DFT results

crystal; symmetry; system; method; remark; volume [Å³ per atom]
MoCo5Si4; P4/mmm; -; DFT (r2SCAN); doubtful; 11
TiVMo2O6; R3; +1% strain applied along the [0001] axis; DFT (r2SCAN); -; 11